DFT results

Compound & Symmetry & Theory & Result \\
\hline
CoLaN$_{4}$Nb$_{2}$ & Cmcm, No. 63 & r²SCAN & quadrupole coupling size (Co) 36.4 MHz; highest NQR line (Co) 7.30 MHz; field gradient Vzz (Nb) -4.39 ×10²¹ V/m²; field gradient's asymmetry (Nb) 0.60; quadrupole coupling size (Nb) 34.0 MHz; highest NQR line (Nb) 5.49 MHz \\
C$_{16}$H$_{10}$N$_{2}$OS & P$\bar{1}$, No. 2 & r2SCAN+rVV10 & quadrupole coupling size (S) 32.7 MHz; highest NQR line (S) 18.4 MHz \\
Cu1 Mg1 O12 P3 Ti1 & R3c, no. 161 & r²SCAN & quadrupole coupling size (Mg) 4.98 MHz; highest NQR line (Mg) 1.50 MHz; field gradient Vzz (Ti) 0.22 ×10²¹ V/m²; field gradient's asymmetry (Ti) 0.00; quadrupole coupling size (Ti) 1.29 MHz; highest NQR line (Ti) 0.276 MHz \\
La4BiNS2 & Cmcm & r2SCAN+rVV10 & quadrupole coupling size (N) 0.415 MHz; highest NQR line (N) 0.347 MHz; field gradient Vzz (S) -0.92 ×10²¹ V/m²; field gradient's asymmetry (S) 0.74; quadrupole coupling size (S) 1.54 MHz; highest NQR line (S) 0.835 MHz \\
BiHfZr & Pnma, No. 62 & r²SCAN & quadrupole coupling size (Zr) 28.5 MHz; highest NQR line (Zr) 7.55 MHz; field gradient Vzz (Bi) 12.6 ×10²¹ V/m²; field gradient's asymmetry (Bi) 0.74; quadrupole coupling size (Bi) 129 MHz; highest NQR line (Bi) 20.5 MHz \\
Ca$_{2}$CrMnN$_{4}$ & Pmmn, No. 59 & r²SCAN & quadrupole coupling size (Mn) 34.5 MHz; highest NQR line (Mn) 10.2 MHz; field gradient Vzz (Cr) -4.49 ×10²¹ V/m²; field gradient's asymmetry (Cr) 0.01; quadrupole coupling size (Cr) 16.3 MHz; highest NQR line (Cr) 8.15 MHz \\
HgRbSb & P6$_{3}$/mmc, No. 194 & r2SCAN+rVV10 & quadrupole coupling size (Sb) 451 MHz; highest NQR line (Sb) 135 MHz \\
CsO$_{5}$OsSr$_{2}$ & Immm, No. 71 & r²SCAN & quadrupole coupling size (Sr) 23.0 MHz; highest NQR line (Sr) 3.75 MHz \\
Br$_{6}$GaTlZr & P$\bar{3}$1c, No. 163 & r2SCAN+rVV10 & quadrupole coupling size (Br) 87.4 MHz; highest NQR line (Br) 49.7 MHz \\
Co$_{2}$Ga$_{5}$Zn & P4$_{2}$/m, No. 84 & r²SCAN & quadrupole coupling size (Zn) 35.5 MHz; highest NQR line (Zn) 10.7 MHz \\
CoCrSe$_{3}$ & Cmc2$_{1}$, No. 36 & r²SCAN & quadrupole coupling size (Cr) 2.94 MHz; highest NQR line (Cr) 1.48 MHz \\
Cr$_{2}$Se$_{6}$Tl$_{3}$Zr & C2/m, No. 12 & r2SCAN+rVV10 & quadrupole coupling size (Zr) 3.38 MHz; highest NQR line (Zr) 0.950 MHz \\
AlCrPt$_{6}$ & P4/mmm, No. 123 & r²SCAN & quadrupole coupling size (Al) 0.665 MHz; highest NQR line (Al) 0.199 MHz \\
TiRuPtCu & Pmmm & r²SCAN & quadrupole coupling size (Ru) 93.8 MHz; highest NQR line (Ru) 26.8 MHz; field gradient Vzz (Cu) -1.52 ×10²¹ V/m²; field gradient's asymmetry (Cu) 0.21; quadrupole coupling size (Cu) 8.07 MHz; highest NQR line (Cu) 4.07 MHz \\
Mg$_{14}$O$_{16}$VZn & P4/mmm, No. 123 & r2SCAN+U & quadrupole coupling size (V) 1.11 MHz; highest NQR line (V) 0.237 MHz \\
K2MoBr4F2 & Fmmm & r2SCAN+U+rVV10 & quadrupole coupling size (Mo) 9.79 MHz; highest NQR line (Mo) 2.93 MHz; field gradient Vzz (F) -7.22 ×10²¹ V/m²; field gradient's asymmetry (F) 0.60 \\
Zr4CoNiAs2 & Pm & r²SCAN & quadrupole coupling size (Ni) 10.4 MHz; highest NQR line (Ni) 6.00 MHz \\
Ba$_{2}$Ge$_{3}$Pt$_{4}$Sb & P$\bar{4}$m2, No. 115 & r²SCAN & quadrupole coupling size (Sb) 240 MHz; highest NQR line (Sb) 72.0 MHz \\
CaLaGaGe & Amm2 & r²SCAN & quadrupole coupling size (La) 9.14 MHz; highest NQR line (La) 1.90 MHz; field gradient Vzz (Ga) 5.94 ×10²¹ V/m²; field gradient's asymmetry (Ga) 0.60; quadrupole coupling size (Ga) 24.6 MHz; highest NQR line (Ga) 13.0 MHz \\
Cu$_{2}$MnS$_{4}$Ti & I$\bar{4}$2m, No. 121 & r²SCAN & quadrupole coupling size (Mn) 13.4 MHz; highest NQR line (Mn) 4.02 MHz; field gradient Vzz (Ti) -0.153 ×10²¹ V/m²; field gradient's asymmetry (Ti) 0.01; quadrupole coupling size (Ti) 0.915 MHz; highest NQR line (Ti) 0.196 MHz \\
CuMg$_{11}$Sr & C2/m, No. 12 & r²SCAN & quadrupole coupling size (Cu) 4.18 MHz; highest NQR line (Cu) 2.15 MHz \\
Ba$_{2}$Br$_{6}$LiNa & P2$_{1}$/c, No. 14 & r2SCAN+rVV10 & quadrupole coupling size (Li) 0.060 MHz; highest NQR line (Li) 0.034 MHz; field gradient Vzz (Ba) -4.35 ×10²¹ V/m²; field gradient's asymmetry (Ba) 0.33; quadrupole coupling size (Ba) 24.8 MHz; highest NQR line (Ba) 12.6 MHz \\
nickel(II) sulfate (NiSO$_{4}$) & Pnma, No. 62 & r2SCAN+U & quadrupole coupling size (S) 1.97 MHz; highest NQR line (S) 0.994 MHz \\
ScMo2O7F & P2/c & r²SCAN & quadrupole coupling size (Mo) 5.48 MHz; highest NQR line (Mo) 1.51 MHz; field gradient Vzz (F) 5.91 ×10²¹ V/m²; field gradient's asymmetry (F) 0.03 \\